DFT results

gas-phase reaction MoCl5(OiPr) → MoCl5 + OiPr
functional: PBE0-D3(BJ)
R(Mo-O_LG) in the reactant, LG = leaving group: 1.789 Å
total Wiberg-Mayer bond order to the leaving ligand: 1.19
relaxed force constant (1/compliance constant) of the scissile bond: 455 N/m
net charge on the dissociating ligand in the undissociated reactant from Bader analysis: -0.23 e
electronic bond dissociation energy without fragment relaxation: 320 kJ/mol

the gas-phase reaction MoCl5(OH) → MoCl5 + OH
functional: PBE0-D3(BJ)
R(Mo-O_LG) in the reactant, LG = leaving group: 1.834 Å
total Wiberg-Mayer bond order to the leaving ligand: 1.10
relaxed force constant (1/compliance constant) of the scissile bond: 357 N/m
net charge on the dissociating ligand in the undissociated reactant from Bader analysis: -0.36 e
electronic bond dissociation energy without fragment relaxation: 309 kJ/mol

gas-phase reaction Mo(OH)6 → Mo(OH)5 + OH
functional: PBE0-D3(BJ)
R(Mo-O_LG) in the reactant, LG = leaving group: 1.947 Å
total Wiberg-Mayer bond order to the leaving ligand: 0.80
relaxed force constant (1/compliance constant) of the scissile bond: 268 N/m
net charge on the dissociating ligand in the undissociated reactant from Bader analysis: -0.55 e
electronic bond dissociation energy without fragment relaxation: 347 kJ/mol

gas-phase reaction Mo(OtBu)4 → Mo(OtBu)3 + OtBu
functional: PBE0-D3(BJ)
remark: a ground state's spin is unsure
R(Mo-O_LG) in the reactant, LG = leaving group: 1.855 Å
total Wiberg-Mayer bond order to the leaving ligand: 0.97
relaxed force constant (1/compliance constant) of the scissile bond: 371 N/m
net charge on the dissociating ligand in the undissociated reactant from Bader analysis: -0.53 e
electronic bond dissociation energy without fragment relaxation: 436 kJ/mol